Simulation summary

DFT-r2SCAN predicts that B diffusion along the Σ11 (113)[1-10] symmetric tilt grain boundary in bcc W (remark: this method missed its lab check) has a segregation energy referenced to the solute's lowest-energy site in bulk W (negative values favor segregation) of -4.47 eV.